First-principles data

IrNa₂O₄ [#12] was studied in vdW-DF-cx, where its electronic DOS in a window of about ±0.2 eV centered on the Fermi energy equals 0.589 states/eV per atom, its spin polarization near EF equals 72.71 % and its maximum local spin moment equals 0.460 Bohr magnetons.